Calculated properties

DFT (PBEsol) gives trigonal Nb3VP4 in P3m1, trigonal an atomic volume of 15.2 Å³ per atom.